- amorphous InZnO_x (In/Zn = 1/5), In atom (bonded to 6 O; 3.59 Å from the defect) at an O vacancy (charge 0; the missing O was bonded to 4 Zn; nearest metals Zn at 1.6 Å, Zn at 1.7 Å, Zn at 1.8 Å, Zn at 2.5 Å and In at 3.0 Å): LAK on r2SCAN geometries (remark: such values missed their lab check, which had only other elements; a learned potential made the glass; it may ionize in a larger cell) ¹¹⁵In nuclear quadrupole coupling constant (C_Q) -105 MHz
- In atom occupying an Mo site in amorphous MoN, mean over sites: PBEsol on r2SCAN geometries (remark: not checked against measurements; a learned potential made the glass; some hops end in hardly any well; only 2 sites gave a value; sites were chosen for an easy hop of the host's atom) Ea(vacancy hop) − Ea(Mo self-hop), from barrier difference minus vacancy binding -2.18 eV
- α-quartz GeO2, interstitial Cu, in the lowest form on its migration path: HSE06 (remark: a rival form or path lies close; the supercell may bias an open shell's anisotropy; not checked against measurements) min eig(Pij), elastic dipole tensor, q = +2, EF − E_VBM = 0 (positive for expansion) -1.4 eV, middle principal elastic dipole moment at charge +2, Fermi level at VBM (sign convention: positive expands the crystal) -0.6 eV, largest elastic dipole eigenvalue at charge +2, Fermi energy at the valence-band maximum (positive if the lattice expands) 3.9 eV
- borosilicate glass (BSG) with 4 B atoms per 15 Si atoms (Si30B8O72 cell), one HF molecule, at one cell's lowest site, centred 2.64 Å from the nearest atom of the undisturbed glass, closest contact H to O 1.69 Å: r2SCAN+rVV10 (remark: not checked against measurements; the glass is a bond-switching model) energy of solution from the gas phase (negative if energetically favourable) -0.56 eV, E_sol(with ZPE) − E_sol(without ZPE) 0.07 eV
- Si(100)-(2×1), with one OH and one H on each dimer, and every OH on the same side of the row, surface Si atom (bonded to H and 2 Si, and to C of the adsorbate; 1.4 Å below the adsorbate-free surface's top heavy atom) beside reacted HCHO (inserted into a surface Si-Si bond), coverage 0.85 per nm²: r2SCAN ΔSCF on r2SCAN+rVV10 geometries (remark: the surface is metastable, as it has a lower form; other products may be lower) Si 2p3/2 binding energy (referenced to the vacuum level of the adsorbate-free surface, calibrated to one measured line) 104.03 eV, XPS chemical shift of Si 2p3/2 from the substrate component 0.46 eV, initial-state component of the Si 2p3/2 binding energy shift with respect to the substrate line -0.05 eV, screening component of the substrate-referenced silicon 2p3/2 binding-energy shift 0.51 eV
- TiN/o-Hf0.5Zr0.5O2/TiN stack in short circuit ((001)-oriented Pca2_1 film, Ti-terminated (111) electrodes), 8 cation planes thick, ordered alloy, rock-salt TiN strained to fit the film, abrupt single-domain model, polarization counted from cubic fluorite, with Pt in place of the metal of the electrode's first plane at its top interface, polarized away from the top interface, at the interface that the polarization points away from: r2SCAN+rVV10 (remark: not checked against measurements; an electrode reconstructed; the film became distorted at an interface; the film reconstructed here) area-normalised count of contacts from film zirconium to electrode platinum 10.1 per nm², minimum d(Zr–Pt) across the interface (film Zr, electrode Pt) 2.75 Å, mean contact distance d(Zr_film–Pt_electrode) 3.42 Å
- ordered Mg0.5Zn0.5Se [No. 115], Sc incorporated on the Mg sublattice, an ordered alloy: HSE06 (remark: a lower state may be missing; a further charge may be stable; this method missed its lab check) most positive thermodynamically stable charge state 1 e, q_min (lowest stable charge state) 0.00 e
- uncovered (10-10) surface of hexagonal wurtzite-type ZnO, ordered monolayer of the carboxylic acid C12H24O3 (R-COOH → RCOO* + H*, R = 11-hydroxyundecyl, H* on a surface anion): r2SCAN+rVV10 on rev-vdW-DF2 geometries (remark: this kind of calculation missed its lab check) most favourable monolayer density in terms of energy per molecule (of 2.98, 3.98 and 4.47) 2.98 molecules/nm²
- product complex of the gas-phase ligand exchange Co(tmeda)Cl2 + AlI3 → Co(tmeda)ClI + AlClI2, quartet; tmeda: tetramethylethylenediamine: r2SCAN-D4//ωB97X-D3(BJ) (remark: not checked against measurements) enthalpy relative to the separated reactants at 298 K -148.2 kJ mol⁻¹
- cubic GaAs, Ga on the As site paired with a vacancy on the As sublattice, net spin 1 μB at charge 0 and 0 μB at charge -1, in a metastable form at charge -1: HSE06 (remark: such values missed their lab check) Franck–Condon relaxation energy in charge state 0 after a vertical transition from charge state -1 0.21 eV, Huang–Rhys factor on the q = 0 potential energy surface, starting from the q = -1 structure 16, effective harmonic phonon energy of the q = 0 potential energy curve in the 0/-1 configuration coordinate diagram 13 meV, Franck–Condon relaxation energy in charge state -1 after a vertical transition from charge state 0 0.22 eV, Huang–Rhys factor on the q = -1 potential energy surface, starting from the q = 0 structure 16, effective harmonic phonon energy of the q = -1 potential energy curve in the 0/-1 configuration coordinate diagram 13 meV
- a regular Ge-Ge bond with added 2 F near the interface of GeO2 on Ge(001), 1.1 Å into the Ge from interface 1: HISS (remark: one site in one model; not checked against measurements) total binding energy with respect to 2 isolated F atoms (positive = stable), with the charge state held at 0 7.79 eV, Eb relative to 2 isolated F atoms (Eb > 0 if bound), EF at the valence band maximum of Ge 7.79 eV, binding energy relative to 2 atomic F (positive if bound), Fermi level at the center of the Ge bandgap 7.79 eV, Eb(2 F), free-atom reference, positive if bound, EF at EC(Ge) 7.79 eV
- In-Ga-Zn oxide (amorphous, 1:4:1 metal atomic ratio), Ga atom (bonded to 4 O; 3.74 Å from the defect) at an O vacancy holding one H (charge -1; as H on metal; the missing O was bonded to 3 Ga and 1 Zn; nearest metals Ga at 1.5 Å, Ga at 1.8 Å, Zn at 2.2 Å, Ga at 2.4 Å and Zn at 3.4 Å): HSE06 on r2SCAN geometries (remark: such values missed their lab check; a learned potential made the glass; it may ionize in a larger cell; metals trap two of the electrons, and in HSE06 such forms are almost never as stable as charge +1) quadrupole interaction constant C_Q of the ⁷¹Ga nucleus -13.8 MHz